Crystal, Space group, System, Method, Frequency below which heat is carried in 100 nm grains (50%) [cm-1], Frequency below which heat is carried in 100 nm grains (90%) [cm-1]
trirutile-type Al₂TeO₆, -, at a temperature of 300 K, DFT (r2SCAN), 157, 389
La₃AgSiSe₇, "P6₃, no. 173", at a temperature of 300 K, DFT (r2SCAN), 42, 89
LuOI, P4/nmm, at 600 K, r2SCAN+rVV10, 74, 454
BiGaSeO₆, "P-31c, no. 163", at a temperature of 300 K, DFT (r2SCAN), 88, 306
AuS (gold sulfide), "C2/m, no. 12", at a temperature of 600 K, r2SCAN+rVV10, 63, 130
SrVHTeO6, P21/c, at 300 K, DFT (r2SCAN), 50, 258
Cs2NaCrF6, R-3m, at 300 K, r2SCAN+U, 38, 104
CoAuO₂ (cobalt gold oxide), "R-3m, no. 166", at a temperature of 300 K, r2SCAN+U, 190, 332
La2GeS5, P21/c, at 300 K, DFT (r2SCAN), 42, 99
GaSnMoO₆ (gallium tin molybdenum oxide), "P4₂nm, no. 102", at a temperature of 300 K, r2SCAN+U, 114, 258
DyWB₄ (dysprosium tungsten boride), "Pbam, no. 55", at a temperature of 300 K, DFT (r2SCAN), 107, 192
Ti₃O (titanium oxide), "P312, no. 149", at a temperature of 300 K, DFT (r2SCAN), 124, 231
BaY₂S₄ (barium yttrium sulfide), "Pnma, no. 62", at a temperature of 300 K, r2SCAN+rVV10, 63, 136
Mg₆PdO₈ (magnesium palladium oxide), "Fm-3m, no. 225", at a temperature of 300 K, DFT (r2SCAN), 146, 394
Li2FeSiO4, Pmn21, at 600 K, r2SCAN+U, 85, 242
SrCaFe(PO4)2, P-1, at 300 K, r2SCAN+U, 59, 183